According to PBEsol, a neutral P-on-Al antisite (site 4 of 4) in Al4P3Sb [Cm] (32-atom cell, from the pure elements) has an energy of formation of 2.81 eV.